[ωB97M-V//r²SCAN+rVV10] AlF₃ (amorphous), reaction Al* + 3 F* + 2 CO(g) → Al vacancy + AlF3(CO)2(g) at a top Al atom (originally bonded to 5 F), 1.39 nm² surface cell (remark: not checked against measurements; one site of one small amorphous model): energy change of the overall reaction per etched atom = 3.23 eV